Computed values

DFT (PBEsol) predicts that Ti<sub>7</sub>Nb<sub>3</sub> (C2/m) has a lattice constant a of 13.59 Å, a lattice constant b of 4.594 Å, a lattice constant c of 5.624 Å, a density of 6.087 g/cm³, a mean distance to the nearest neighbour of 2.704 Å and a β of the conventional cell of 107.4 °.
DFT (r2SCAN) predicts that a Si substitutional on Ga (Si<sub>Ga</sub>) (site 3 of 3) in Ga<sub>3</sub>AlNP<sub>3</sub> (Pmm2) (substituted fraction x = 1/12) has a lattice constant a of 3.695 Å, a lattice constant b of 3.698 Å, a lattice constant c of 10.40 Å, a mean distance from the doped site to its 4 nearest neighbours of 2.255 Å and a change in volume per atom of -0.192 %.
r2SCAN+rVV10 gives TiMo<sub>3</sub>Se<sub>7</sub>Te (P1) a lattice constant a of 3.367 Å, a lattice constant b of 5.866 Å and a lattice constant c of 13.53 Å.
DFT (r2SCAN) gives a Sb substitutional on Hg (Sb<sub>Hg</sub>) in Ag<sub>2</sub>HgSiS<sub>4</sub> (Pmn2<sub>1</sub>) (substituted fraction x = 1/4) a lattice constant a of 7.979 Å, a lattice constant b of 6.857 Å, a lattice constant c of 6.622 Å, a mean distance from the doped site to its 4 nearest neighbours of 2.820 Å and a change in volume per atom of 1.177 %.